DFT results

1. Pb3C2Ge [#156]: PBEsol lattice constant a 3.908 Å, lattice constant c 10.11 Å, density 8.918 g/cm³, mean distance to the nearest neighbour 2.359 Å, shortest distance between two atoms 2.265 Å
2. orthorhombic NiGe [Pnma], Fe substituting for Ni, 25% Fe: PBEsol lattice constant a 5.393 Å, lattice constant b 3.272 Å, lattice constant c 5.905 Å, mean distance from the doped site to its 10 nearest neighbours 2.543 Å, change in volume per atom -0.623 %